{"compound": "α-cristobalite SiO2(101) surface with 4.9 single silanol groups per nm²", "system": "C atom (in C4H8O; bonded to H, O and C, and to O of the surface) of reacted butanal (turned into C4H9O2 (with OH from the slab, on Si)), surface coverage 0.61 nm⁻²", "method": "PBEsol ΔSCF on r2SCAN+rVV10 geometries", "remark": "its lab check passed, but had no case like this; other products may be lower", "C 1s BE (vs. E_vac of the adsorbate-free surface, one-point calibration to experiment) [eV]": 293.54}